{"compound": "BaSrCu3CmO7", "space_group": "No. 25", "method": "r2SCAN+U", "number of electrons in occupied 5p states per Ba atom": 5.9, "mean energy of the filled barium 5p states measured from the Fermi level [eV]": -11.04, "number of electrons in occupied 3d states per Cu atom": 9.2, "mean energy of the filled copper 3d states measured from the Fermi level [eV]": -4.04, "number of electrons in occupied 6d states per curium atom": 1.3, "occupied Cm 6d band center relative to the Fermi level [eV]": -3.86}
{"compound": "Zr2TiNiPd3As4", "space_group": "Pm", "method": "r²SCAN", "number of electrons in occupied 4d states per Pd atom": 9.2, "mean energy of the filled palladium 4d states measured from the Fermi level [eV]": -3.88, "number of electrons in occupied 4s states per As atom": 1.6, "mean energy of the filled arsenic 4s states measured from the Fermi level [eV]": -12.10, "number of electrons in occupied 4p states per As atom": 3.8, "mean energy of the filled arsenic 4p states measured from the Fermi level [eV]": -4.18}
{"compound": "IO6SrTl", "space_group": "No. 163", "method": "r²SCAN", "number of electrons in occupied 2p states per O atom": 5.0, "occupied O 2p band center relative to the valence band maximum [eV]": -2.15}
{"compound": "LaPdZn2Ga", "space_group": "Imm2", "method": "r²SCAN", "number of electrons in occupied 5d states per La atom": 2.3, "mean energy of the filled lanthanum 5d states measured from the Fermi level [eV]": -2.22, "number of electrons in occupied 4f states per La atom": 0.2, "mean energy of the filled lanthanum 4f states measured from the Fermi level [eV]": -1.71, "number of electrons in occupied 4d states per Pd atom": 9.4, "mean energy of the filled palladium 4d states measured from the Fermi level [eV]": -3.16}
{"compound": "C18H8Cl2F3N5O2", "space_group": "No. 2", "method": "r2SCAN+rVV10", "number of electrons in occupied 2p states per N atom": 3.0, "occupied N 2p band center relative to the valence band maximum [eV]": -4.50, "number of electrons in occupied 3p states per Cl atom": 5.0, "occupied Cl 3p band center relative to the valence band maximum [eV]": -3.11, "number of electrons in occupied 2p states per F atom": 5.2, "occupied F 2p band center relative to the valence band maximum [eV]": -5.97}
{"compound": "Al2Co2MnRh2Ti", "space_group": "No. 115", "method": "r²SCAN", "number of electrons in occupied 4d states per Rh atom": 8.4, "mean energy of the filled rhodium 4d states measured from the Fermi level [eV]": -3.31, "number of electrons in occupied 3p states per Al atom": 2.5, "mean energy of the filled aluminum 3p states measured from the Fermi level [eV]": -3.61}
{"compound": "O10Ru3Sr2", "space_group": "No. 2", "method": "r²SCAN", "number of electrons in occupied 4d states per Ru atom": 5.5, "occupied Ru 4d band center relative to the valence band maximum [eV]": -4.89, "number of electrons in occupied 2p states per O atom": 4.9, "occupied O 2p band center relative to the valence band maximum [eV]": -3.63}
{"compound": "B12H18N2Na2", "space_group": "No. 164", "method": "r2SCAN+rVV10", "number of electrons in occupied 2p states per B atom": 2.4, "occupied B 2p band center relative to the valence band maximum [eV]": -2.11, "number of electrons in occupied 2p states per N atom": 4.3, "occupied N 2p band center relative to the valence band maximum [eV]": -3.41, "number of electrons in occupied 1s states per H atom": 0.8, "occupied H 1s band center relative to the valence band maximum [eV]": -3.10}
{"compound": "Co3Fe5", "space_group": "No. 123", "method": "r²SCAN", "number of electrons in occupied 3d states per Fe atom": 6.7, "mean energy of the filled iron 3d states measured from the Fermi level [eV]": -3.12, "number of electrons in occupied 3d states per Co atom": 7.8, "mean energy of the filled cobalt 3d states measured from the Fermi level [eV]": -2.90}
{"compound": "Ag4In", "space_group": "No. 43", "method": "r²SCAN", "number of electrons in occupied 4d states per Ag atom": 9.8, "mean energy of the filled silver 4d states measured from the Fermi level [eV]": -4.93, "number of electrons in occupied 5s states per In atom": 1.4, "mean energy of the filled indium 5s states measured from the Fermi level [eV]": -5.84, "number of electrons in occupied 5p states per In atom": 2.7, "mean energy of the filled indium 5p states measured from the Fermi level [eV]": -3.09}
{"compound": "As2CaPd2", "space_group": "No. 123", "method": "r²SCAN", "number of electrons in occupied 4d states per Pd atom": 9.3, "mean energy of the filled palladium 4d states measured from the Fermi level [eV]": -3.11, "number of electrons in occupied 4s states per As atom": 1.7, "mean energy of the filled arsenic 4s states measured from the Fermi level [eV]": -11.67, "number of electrons in occupied 4p states per As atom": 3.8, "mean energy of the filled arsenic 4p states measured from the Fermi level [eV]": -4.06}
{"compound": "AmB2H8", "space_group": "No. 43", "method": "r²SCAN", "number of electrons in occupied 6d states per Am atom": 1.2, "occupied Am 6d band center relative to the valence band maximum [eV]": -6.72, "number of electrons in occupied 5f states per Am atom": 6.9, "occupied Am 5f band center relative to the valence band maximum [eV]": -0.39, "number of electrons in occupied 2p states per B atom": 2.6, "occupied B 2p band center relative to the valence band maximum [eV]": -5.46}